formula & space group & system & method & atomic volume [Å3/atom] \\
\hline
LiBaInSb2 & P2/m & no spin & r²SCAN & 32.3 \\